* gas-phase reaction Ta((CH3)3CN)(N(CH3)2)3 → Ta(N(CH3)2)3 + (CH3)3CN: CCSD(T)//PBE0-D3(BJ) (remark: not checked against measurements; a species has a lower, rearranged form) ΔH_298K of reaction 601.4 kJ mol⁻¹